Computed values

Task: estimate the r2SCAN+rVV10 result for one Bi atom on free-standing monolayer 1H-MoS2 with Re in place of one Mo (at the transition state for passing through).
Answer: shortest Bi–Mo distance d_min 2.94 Å and deformation energy of the sheet 8.56 eV

Q: What does PBEsol + Boltzmann transport with a constant mean free path give for Heusler GaNbNi₂ (at the r2SCAN equilibrium geometry) (remark: the same calculation in r2SCAN missed its lab check; the lattice has imaginary phonons at 295 K in one or more functionals)?
A: The Hall carrier density at 295 K from the absolute value of the average Hall coefficient is 2.07 ×10²² cm⁻³ and the Hall-effect mobility at 295 K per nm of carrier mean free path is 2.39 cm2/V·s.

Q: What does r2SCAN meta-GGA give for TiSi2 (Fddd) (C54 structure, axes b < a < c, in shear on (001) along [010], other stresses relaxed)?
A: The modulus of rigidity at low strain is 120 GPa.

Q: What does PBE0-D3(BJ)/SMD//B3LYP-D4 give for the Si–H bond-breaking reaction of the model silicon cluster SiH(SiH₃)₂-H with OH⁻ in water (with 4 extra explicit water molecules and 1 M etchant, via an associative route) (remark: this method missed its lab check)?
A: The Δ‡G at 25 °C (greatest increase from the reactants or any preceding local minimum) is 66.2 kJ mol⁻¹ and the base-10 logarithm of the per-bond Eyring rate in s⁻¹ at 25 °C and an etchant concentration of 1 mol L⁻¹ is 1.2.

Q: What does PBE0-D3(BJ)//ωB97X-D3(BJ) give for the gas-phase ion-pair formation e⁻ + AlMe2(StBu) → AlMe2⁺ + StBu⁻ + e⁻ (remark: not checked against measurements)?
A: The 0 K thermochemical limit for the reaction is 8.13 eV.

Q: What does r2SCAN + Boltzmann transport with a constant relaxation time give for Pt5SnP (P4/mmm) (r2SCAN structure) (remark: this method missed its lab check on Hall coefficients for a constant mean free path; the lattice has imaginary phonons at 295 K in one or more functionals; a component's sign depends on the scattering that is assumed)?
A: The normal Hall coefficient at 295 K (low field along a, negative for n-type conduction) is 1.33 ×10⁻¹⁰ m³/C, the weak-field ordinary Hall constant at 295 K for a c-axis field (positive if hole-like) is -3.13 ×10⁻¹⁰ m³/C and the low-field ordinary Hall constant at 295 K, averaged over field directions (positive if hole-like) is -0.153 ×10⁻¹⁰ m³/C.

Task: estimate the ωB97X-D3(BJ) result for gaseous RuCl2(CO)2 (name: dicarbonyldichlororuthenium).
Answer: Hirshfeld partial charge on ruthenium 0.48 e, Hirshfeld charge per Cl atom -0.28 e and Hirshfeld fragment charge of each CO ligand 0.04 e

Q: What does CCSD(T)//ωB97X-D3(BJ) give for the polar dissociation of an isolated BH₂(NCO) molecule to BH(NCO)⁺ and H⁻ by electron impact (remark: not checked against measurements)?
A: The 0 K thermochemical limit for the reaction is 10.60 eV.